Within derived from HSE06, and from the study of doping limits (r2SCAN+rVV10, against HSE06's band edges), MgHgTe2 (I-42d, No. 122) is found to have a doping-limit window width of 1.31 eV. Li2ZnGeTe4 (I-4, No. 82) was studied in derived from HSE06+D3, and from the study of doping limits (r2SCAN, against HSE06's band edges), where its doping-limit window width equals 0.68 eV.